We ran PBEsol+DMFT on Fe$_6$GaGe (space group P4/mmm) (biaxially strained by +3% in the (001) plane) and found that its largest lasting moment of a d shell in the paramagnet is 2.017 μB and its largest instantaneous moment of a d shell is 2.428 μB.
When TaFe$_7$ (space group Fm$\bar{3}$m) (keeping the TaPd$_7$ lattice) is calculated with PBEsol+DMFT, the largest lasting moment of a d shell in the paramagnet is 2.556 μB and the largest instantaneous moment of a d shell is 2.801 μB.
We ran PBEsol+DMFT on SnV$_2$Te$_4$ (space group C2/m) and found that its largest lasting moment of a d shell in the paramagnet is 0.656 μB, its largest instantaneous moment of a d shell is 2.042 μB and its mass enhancement of the quasiparticles is 1.575.
When VMoPtNi (space group Pmmm) is calculated with PBEsol+DMFT, the largest lasting moment of a d shell in the paramagnet is 0.212 μB, the largest instantaneous moment of a d shell is 1.858 μB and the mass enhancement of the quasiparticles is 1.264.
When Zr$_4$MoN$_5$ (space group R$\bar{3}$m) is calculated with PBEsol+DMFT, the largest lasting moment of a d shell in the paramagnet is 0.341 μB, the largest instantaneous moment of a d shell is 1.714 μB and the mass enhancement of the quasiparticles is 1.141.
When Mo$_2$VSe$_2$Te$_4$ (space group P3m1) (under biaxial strain of +2% in the (0001) plane, other dimensions fixed) is calculated with PBEsol+DMFT, the largest lasting moment of a d shell in the paramagnet is 0.805 μB, the largest instantaneous moment of a d shell is 1.945 μB and the mass enhancement of the quasiparticles is 1.678.
We ran PBEsol+DMFT on paramontroseite VO2 (space group Pnma) (+2% uniaxial strain along [001], other dimensions held) and found that its largest lasting moment of a d shell in the paramagnet is 0.717 μB, its largest instantaneous moment of a d shell is 1.587 μB and its mass enhancement of the quasiparticles is 2.159.
When Ti$_2$CoAl$_5$ (space group P4/mmm) is calculated with PBEsol+DMFT, the largest lasting moment of a d shell in the paramagnet is 0.487 μB, the largest instantaneous moment of a d shell is 1.648 μB and the mass enhancement of the quasiparticles is 1.446.